First-principles data

crystal  symmetry  method  result
Mg2PdCu  P4/mmm  DFT-r2SCAN  shortest Mg–Cu bond length 2.72 angstrom; shortest Mg–Pd bond length 2.72 angstrom
Ba2Sr4Sb3O2  I4/mmm  r2SCAN+rVV10  shortest Ba–O bond length 2.55 angstrom; shortest Sr–O bond length 2.57 angstrom; shortest Sr–Sb bond length 3.36 angstrom
Sr5Pt2In  I4/mcm  DFT-r2SCAN  closest Pt–Pt contact distance 2.84 angstrom; shortest Sr–Pt bond length 3.19 angstrom; shortest Sr–In bond length 3.56 angstrom
SnRbCsF4  I4mm, tetragonal  r2SCAN+rVV10  shortest Sn–F bond length 2.10 angstrom; shortest Rb–F bond length 2.62 angstrom; shortest Cs–F bond length 3.07 angstrom
Zn2Pd4TiHf  P4/mmm, tetragonal  DFT-r2SCAN  shortest Pd–Zn bond length 2.68 angstrom; shortest Ti–Pd bond length 2.68 angstrom; shortest Hf–Pd bond length 2.75 angstrom
Cs2NiCrS4  Fddd  r2SCAN+rVV10  shortest Cr–S bond length 2.13 angstrom; shortest Ni–S bond length 2.20 angstrom; shortest Cs–S bond length 3.46 angstrom
Fe4ScB  P6/mmm, hexagonal  DFT-r2SCAN  shortest Fe–B bond length 2.07 angstrom; closest Fe–Fe contact distance 2.45 angstrom; shortest Sc–B bond length 2.86 angstrom; shortest Sc–Fe bond length 2.86 angstrom
C12H8Br2N2O2Ru  Pc, monoclinic  r2SCAN+rVV10  shortest H–C bond length 1.08 angstrom; shortest C–O bond length 1.15 angstrom; shortest N–C bond length 1.34 angstrom; shortest Ru–C bond length 1.86 angstrom; shortest Ru–Br bond length 2.54 angstrom
Li2PrCoH8  P-3m1  DFT-r2SCAN  shortest Co–H bond length 1.52 angstrom; shortest Li–H bond length 2.02 angstrom; shortest Pr–H bond length 2.46 angstrom
K2SrCdBi2  Pmc21  r2SCAN+rVV10  shortest Cd–Bi bond length 3.01 angstrom; shortest Sr–Bi bond length 3.40 angstrom; shortest K–Bi bond length 3.42 angstrom
V2Bi4O11  P2_1/c, monoclinic  DFT-r2SCAN  shortest V–O bond length 1.66 angstrom; shortest Bi–O bond length 2.18 angstrom
NpPbNa2F8  Pmmm, orthorhombic  DFT-r2SCAN  shortest Np–F bond length 2.21 angstrom; shortest Na–F bond length 2.31 angstrom; shortest Pb–F bond length 2.45 angstrom
TcLiKF6  P-31c, trigonal  DFT-r2SCAN  shortest Tc–F bond length 1.94 angstrom; shortest Li–F bond length 2.04 angstrom; shortest K–F bond length 2.64 angstrom
Ga2CrTe4  P-3m1  r2SCAN+rVV10  shortest Ga–Te bond length 2.61 angstrom; shortest Cr–Te bond length 2.79 angstrom
MoCa2NaF8  Cmmm, orthorhombic  r2SCAN+U  shortest Mo–F bond length 2.06 angstrom; shortest Na–F bond length 2.18 angstrom; shortest Ca–F bond length 2.20 angstrom
Al9Au4La11  Cmmm, orthorhombic  DFT-r2SCAN  closest Al–Al contact distance 2.87 angstrom; shortest Au–Al bond length 2.93 angstrom; shortest La–Au bond length 3.06 angstrom; shortest La–Al bond length 3.31 angstrom